Simulation summary

[r2SCAN, with independent particles] Sr3AlO [Pm-3m]: film's extinction coefficient k at 248 nm = 1.32, film's refractive index n at 248 nm = 1.29
[r2SCAN, with independent particles] LaCd2Al3 [P6/mmm]: film's extinction coefficient k at 248 nm = 2.69, film's refractive index n at 248 nm = 0.83
[r2SCAN with the gap of HSE06, with independent particles] Cu4O3 [I41/amd]: film's extinction coefficient k at 248 nm = 0.95, film's refractive index n at 248 nm = 2.42
[r2SCAN+U with the gap of HSE06, with independent particles] spinel CoFe2O4 [Fd-3m]: film's extinction coefficient k at 248 nm = 1.22, film's refractive index n at 248 nm = 2.65
[r2SCAN+rVV10 with the gap of HSE06, with independent particles] SnIrTe [P21/c]: film's extinction coefficient k at 248 nm = 2.91, film's refractive index n at 248 nm = 2.55